Simulation summary

We ran HSE06-D3(BJ)//r2SCAN+rVV10 with a ωB97M-V cluster correction on the etch step (*O)3Si(OCH3) + HF(g) + NH3(g) → (*O)3SiF + CH3OH(g) + NH3(g) (HF replacing OCH3, with NH3 as the proton's relay) on α-cristobalite SiO2(101) with 4.9 × 10¹⁴ OCH3 cm⁻² (1.63 nm² supercell) (remark: r2SCAN+rVV10 missed its lab check on barriers; the saddle covers only part of the step) and found that its activation energy from the adsorbed state is 0.52 eV, its ΔE‡ measured from the separated reactants is -0.46 eV, its reverse activation energy relative to the adsorbed products is 0.51 eV and its overall energy barrier (largest increase from any state to a subsequent one, including desorption) is 0.75 eV.
When the etch step (*Ge)GeH2(OH) + HCl(g) → *GeH + GeH2Cl(OH)(g) (HCl breaking the last Ge-Ge back bond) on H-terminated Ge(111) (one H per surface Ge atom) (1.25 nm² supercell) is calculated with rev-vdW-DF2//r2SCAN+rVV10 (remark: r2SCAN+rVV10 missed its lab check on barriers), the activation energy from the adsorbed state is 1.48 eV, the ΔE‡ measured from the separated reactants is 1.08 eV and the reverse activation energy relative to the adsorbed products is 1.46 eV.
We ran RPBE//r2SCAN+rVV10 on the etch step (*GeF)(*Si)2SiF + HF(g) → (*Si)2SiF2 + *GeHF (HF breaking the Si-Ge dimer bond) on (2×1)-reconstructed Si0.5Ge0.5(100) surface with each dimer atom terminated by one fluorine atom (initial coordination shell of Si: F at 1.60 Å, two Si at 2.35 and 2.36 Å, Ge at 2.47 Å, rupture of the 2.47 Å bond, supercell area 1.22 nm²) (remark: r2SCAN+rVV10 missed its lab check on barriers; one random arrangement of the alloy) and found that its activation energy from the adsorbed state is 1.34 eV.
We ran RPBE//r2SCAN+rVV10 on the etch step CF3I(g) → CF3 (on 1 O) + I (on 1 Al), with the surface's O-Al and O-Al formed (CF3I breaking its C-I bond) on adsorbate-free (0001) surface of alpha-phase Al2O3 (1.37 nm² supercell) (remark: not checked against measurements; the saddle may be that of another motion) and found that its activation energy from the adsorbed state is 2.10 eV, its ΔE‡ measured from the separated reactants is 2.06 eV and its back-reaction barrier is 2.50 eV.
We ran RPBE//r2SCAN+rVV10 on the ligand transfer F* + SiCl(CH3)3 → Cl* + SiF(CH3)3, which hands Cl to a top Ga atom (originally bonded to 3 F and 2 O) on fluorinated beta-Ga2O3(010), 11.6 F/nm² (surface unit cell of 1.37 nm²) (remark: r2SCAN+rVV10 missed its lab check on barriers; the surface is metastable, as it has a lower form) and found that its activation energy from the adsorbed state is 0.65 eV, its energy of the TS referenced to the separated reactants is 0.86 eV and its reverse activation energy from the adsorbed products is 1.14 eV.
We ran rev-vdW-DF2//r2SCAN+rVV10 on the etch step (*Si)Si(OH)3 + H2O2(g) → *Si(OH) + Si(OH)4(g) (H2O2 breaking the last Si-Si back bond; once the site has reacted with 2 H2O) on H-terminated Si(110) (one H per surface Si atom) (1.25 nm² supercell) (remark: r2SCAN+rVV10 missed its lab check on barriers; a lower path may exist) and found that its activation energy from the adsorbed state is 1.04 eV and its ΔE‡ measured from the separated reactants is 0.51 eV.
We ran r2SCAN+rVV10 on the reaction O-H* + VCl4 → O-VCl3* + HCl (first ligand exchange) on hydroxylated monoclinic HfO2(-111) surface with terminal and bridging OH densities of 2.3 and 2.3 nm⁻², respectively (surface cell area 1.31 nm²) (remark: this method missed its lab check on barriers; a higher saddle may lie on the way; a lower path may exist; no saddle was found; other bonds change too) and found that its activation barrier from the start of the path is 2.17 eV.